Computed values

- SrIrBe in P4/nmm, No. 129: r²SCAN+rVV10 ρ 8.21 g/cm³, decomposition energy ΔEd (compound minus competing phases) 186 meV per atom, E_coh 4.71 eV atom⁻¹, DOS at the Fermi level 0.46 per eV per atom
- ordered MnGa0.5Al0.5 in Pmmm, No. 47, (110) facet: RPBE RPBE-calculated hydrogen adsorption energy ΔE_H* -0.39 eV, RPBE-calculated nitrogen adsorption energy ΔE_N* -0.46 eV, RPBE adsorption energy difference E_ads(H) − E_ads(N) 0.065 eV
- orthorhombic Gd2TiO5, (210) facet: DFT (r2SCAN) surface energy per unit area 0.87 J/m2
- BaCuSb2 in Cmcm, (131) surface: r²SCAN+rVV10 WF 3.74 eV